DFT results

We ran r²SCAN on an O atom (bonded to 2 In and 1 Ga; 2.59 Å from the defect) at interstitial H (charge -1; as a hydroxyl; nearest metals Ga at 2.4 Å, In at 2.5 Å, Zn at 2.5 Å, In at 2.8 Å and In at 2.8 Å) in a-InGaZnO₄ obtained at a quenching rate of 270 K ps⁻¹ (remark: such values missed their lab check; a learned potential made the glass; metals trap two of the electrons, and in HSE06 such forms are almost never as stable as charge +1; includes a lasting rearrangement of the glass) and found that its quadrupole coupling C_Q of ¹⁷O is 4.96 MHz and its field-gradient asymmetry η is 0.24.